{"formula": "Al3Sc", "sg": "Pm-3m", "case": "Mn on Al's site at the antiphase boundary on (111), with a shift of 1/2[1-10]", "xc": "r2SCAN", "Bader charge of Mn (on the site nearest the fault plane) [e]": -0.39, "distance from Mn to its nearest atom (on the site nearest the fault plane) [Å]": 2.765, "Bader charge of Mn (far from the fault) [e]": -0.36, "distance from Mn to its nearest atom (far from the fault) [Å]": 2.836, "relaxation volume (far from the fault) [Å³]": 0.8}
{"formula": "trigonal Ta2N", "sg": "P-31m", "case": "Mn diffusion via vacancies, substitutional on the Ta site, paired with V_Ta", "xc": "r2SCAN", "Bader charge of Mn (in the lowest state) [e]": 0.64, "magnetic moment of Mn (in the lowest state) [μB]": 3.37, "relaxation volume (in the lowest state) [Å³]": -6.5, "shortest Mn-N distance (in the lowest state) [Å]": 2.10}
{"formula": "one Mn atom on free-standing monolayer h-BN with a six-atom hole (one ring)", "case": "at the relaxed adatom position", "xc": "r2SCAN+rVV10", "Bader charge of Mn [e]": 1.09, "Hirshfeld moment of Mn [μB]": 4.23, "net spin moment [μB]": 3, "shortest Mn-N distance [Å]": 1.96}
{"formula": "cubic HfN", "sg": "Fm-3m", "case": "Mn diffusing interstitially", "xc": "r2SCAN", "Bader charge of Mn (at the transition state) [e]": 0.53, "magnetic moment of Mn (at the transition state) [μB]": 1.73, "relaxation volume (at the transition state) [Å³]": 17.0, "shortest Mn-N distance (at the transition state) [Å]": 1.97, "shortest Mn-Hf distance (at the transition state) [Å]": 2.22}